Simulation summary

Formula	System	Method	Remark	Expansion normal to the domain wall [pm]
(11-20)-oriented 180° domain wall in ZnO with the wurtzite structure	the armchair inversion boundary, at -2% biaxial strain across the polar axis	r2SCAN+rVV10	this method missed its lab check	9
(11-20)-oriented 180° domain wall in MgTe with the wurtzite structure	the armchair inversion boundary, at -3% biaxial strain across the polar axis	r2SCAN+rVV10	this method missed its lab check	10
(21-30)-oriented 180° domain wall in GaN with the wurtzite structure	an IDB* with a kink every 2½ cells, whose step moves those kinks, at +3% biaxial strain across the polar axis	r2SCAN+rVV10	this method missed its lab check	6
(10-10)-oriented 180° domain wall in AlN with the wurtzite structure	the zigzag inversion boundary IDB*, at +4% biaxial strain across the polar axis	r2SCAN+rVV10	this method missed its lab check	4